Simulation summary

Q: What does GGA-PBE give for zirconium on the niobium site (Zr_Nb) in Li2TaNbO6 (space group R-3, #148) (sublattice concentration 1/4) (remark: doubtful: the moment doesn't fit the electron count, so bands are partly filled on this k-mesh)?
A: The net spin moment of the cell is 0.556 μB and the largest spin moment on one atom is 0.027 μB.

Task: estimate the DFT-LDA result for MnP-type NiSi.
Answer: density of states within about 0.2 eV of the Fermi level 0.232 states/eV per atom

Q: What does HSE06@PBE give for Sn2GeSiO8(010) (space group Cmm2, #35) (9.6 Å thin film)?
A: The electron affinity is 6.04 eV.

Q: What does PET-OMAD-S (machine-learned potential) give for ordered Ta0.5Nb0.5N(11-20) (space group P-6m2, #187) (8.8 Å thin film)?
A: The surface energy is 2.92 J/m2.

Task: estimate the revPBE result for HfIrSi2(100) (space group Pmn21, #31) (4.0 Å thin film).
Answer: theoretical band gap 0.00 eV

Task: estimate the GGA-PBEsol result for Cu3CdAl8 (space group Cmmm, #65).
Answer: density of states within about 0.4 eV of the Fermi level 0.278 states/eV per atom

Q: What does DFT-LDA give for CdZn5Te2SSe3 (space group Cm, #8)?
A: The formation energy is -0.56 eV/atom.

Q: What does r²SCAN give for CsBiF6 (space group R-3, #148) (remark: doubtful)?
A: The hole mass (harmonic mean over directions) is 8.450 m_e.

Q: What does GGA-PBEsol give for a 2D form of BN?
A: The ionization energy is 5.90 eV.

Q: What does r2SCAN+D3(BJ) give for a sheet of In2TeSe (space group C2/m) (2 layers)?
A: The ionization energy is 5.33 eV.

Q: What does GGA-PBEsol give for TiNi3As4 (space group P-3m1, #164)?
A: The lattice constant a is 3.559 Å and the lattice constant c is 10.61 Å.

Q: What does RPBE give for ordered W0.5Mo0.5Si2(110) (space group C2/m, #12) (8.9 Å thin film)?
A: The density of states within about 0.2 eV of the Fermi level is 0.477 states/eV per atom.

Task: estimate the r²SCAN result for Ga2AlPAs2 (space group Cm, #8).
Answer: hole mass (harmonic mean over directions) 0.209 m_e

Task: estimate the PBE+D3(BJ) result for gallium on the silver site (Ga_Ag) in CaAg (space group Cmcm, #63) (sublattice concentration 1/12) (remark: doubtful: it includes the strain energy of another functional's geometry).
Answer: substitution energy -0.22 eV

Q: What does WC give for Cu substituting for Ir in fcc Ir (space group Fm-3m) (1 in 27)?
A: The density of states within about 0.4 eV of the Fermi level is 1.011 states/eV per atom.

Q: What does RPBE+D3 give for Sn substituting for Al (site 7 of 8) in Al8Se5S3 (space group Pm) (1 in 16)?
A: The theoretical widest gap near the Fermi level is 1.117 eV and the theoretical gap between filled and empty levels is 0.000 eV.